- monoclinic Sc4AuSeS2 (space group P2/m): HISS average DOS within approximately ±0.4 eV of the Fermi level 0.423 states/eV per atom